Simulation summary

r2SCAN gives monoclinic Ta11Al4 (P2/m) a modulus of elasticity in shear of 94 GPa and a Young's modulus E of 241 GPa.

r2SCAN+rVV10 predicts that LiGdCl4 (I41/a) has a modulus of elasticity in shear of 12 GPa and a Young's modulus E of 32 GPa.

r2SCAN gives orthorhombic Ba2In2O5 (Ima2) a modulus of elasticity in shear of 42 GPa and a Young's modulus E of 111 GPa.

r2SCAN predicts that tetragonal La2FeGa10 (I4/mmm) has a modulus of elasticity in shear of 34 GPa and a Young's modulus E of 90 GPa.

r2SCAN+U predicts that monoclinic Ba2CoGe2O7 (C2/c) has a modulus of elasticity in shear of 29 GPa and a Young's modulus E of 77 GPa.

r2SCAN predicts that orthorhombic Ba2MnO4 (Pnma) has a modulus of elasticity in shear of 25 GPa and a Young's modulus E of 68 GPa.

r2SCAN+U gives triclinic Fe15O16 (P-1) a modulus of elasticity in shear of 65 GPa and a Young's modulus E of 171 GPa.

r2SCAN gives CdGa2O4 (Imma) a modulus of elasticity in shear of 71.9 GPa and a Young's modulus E of 191 GPa.

r2SCAN gives monoclinic HfNi2B2 (C2/c) a modulus of elasticity in shear of 117 GPa and a Young's modulus E of 300 GPa.

r2SCAN gives hexagonal Gd3Ni7B2 (P63/mmc) a modulus of elasticity in shear of 70 GPa and a Young's modulus E of 180 GPa.

r2SCAN predicts that monoclinic ZrNF (P21/c) has a modulus of elasticity in shear of 66 GPa and a Young's modulus E of 173 GPa.

r2SCAN gives triclinic ordered In0.5Ga1.5O3 (P-1) a modulus of elasticity in shear of 70 GPa and a Young's modulus E of 184 GPa.

r2SCAN predicts that orthorhombic KAs (P212121) has a modulus of elasticity in shear of 9 GPa and a Young's modulus E of 23 GPa.

r2SCAN gives cubic MnOs (Pm-3m) a modulus of elasticity in shear of 140 GPa and a Young's modulus E of 355 GPa.

r2SCAN gives HfTiZnN (Cmcm) a modulus of elasticity in shear of 114 GPa and a Young's modulus E of 280 GPa.

r2SCAN gives orthorhombic Sc2NiSi (Amm2) a modulus of elasticity in shear of 50 GPa and a Young's modulus E of 128 GPa.

r2SCAN predicts that cubic Ti2TcCo (Fm-3m) has a modulus of elasticity in shear of 99 GPa and a Young's modulus E of 253 GPa.

r2SCAN predicts that orthorhombic Ni5Al3 (Cmmm) has a modulus of elasticity in shear of 86 GPa and a Young's modulus E of 223 GPa. Measurements on it find a Young's modulus of 196 GPa.

r2SCAN predicts that cubic Pt3Si (Pm-3m) has a modulus of elasticity in shear of 68 GPa and a Young's modulus E of 187 GPa.

r2SCAN predicts that Co3ZnB2 (C2/m) has a modulus of elasticity in shear of 107.4 GPa and a Young's modulus E of 276 GPa.

r2SCAN gives orthorhombic CsBaI3 (Pnma) a modulus of elasticity in shear of 5 GPa and a Young's modulus E of 14 GPa.

r2SCAN gives trigonal AgSn2Te3 (P-3m1) a modulus of elasticity in shear of 18 GPa and a Young's modulus E of 49 GPa.

r2SCAN gives trigonal SrCa2P2 (P-3m1) a modulus of elasticity in shear of 25 GPa and a Young's modulus E of 63 GPa.

r2SCAN predicts that cubic Na3SbTe3 (P213) has a modulus of elasticity in shear of 8 GPa and a Young's modulus E of 21 GPa.

r2SCAN predicts that orthorhombic PbLu2S4 (Pnma) has a modulus of elasticity in shear of 34 GPa and a Young's modulus E of 86.9 GPa.

r2SCAN predicts that orthorhombic ordered Hf0.5Ti0.5NiH3 (Amm2) has a modulus of elasticity in shear of 75 GPa and a Young's modulus E of 197 GPa.

r2SCAN predicts that orthorhombic Rb2S5 (P212121) has a modulus of elasticity in shear of 6 GPa and a Young's modulus E of 16 GPa.

r2SCAN+rVV10 predicts that monoclinic Cd2Ga2Se5 (P21) has a modulus of elasticity in shear of 20 GPa and a Young's modulus E of 50 GPa.

r2SCAN predicts that trigonal LuSnSbO6 (P312) has a modulus of elasticity in shear of 95 GPa and a Young's modulus E of 244 GPa.

r2SCAN predicts that tetragonal SrAu3Si (P4/nmm) has a modulus of elasticity in shear of 26 GPa and a Young's modulus E of 72 GPa.

r2SCAN+rVV10 gives half-Heusler ZrRhSb a modulus of elasticity in shear of 71 GPa and a Young's modulus E of 183 GPa.

r2SCAN+rVV10 gives orthorhombic Bi3In2Se7I (Pnma) a modulus of elasticity in shear of 15 GPa and a Young's modulus E of 38 GPa.